Simulation summary

Compound	Symmetry	Method	Remark	ΔEf [eV per atom]
WGeSi	I4mm	PBE	doubtful: it includes the strain energy of another functional's geometry	-0.09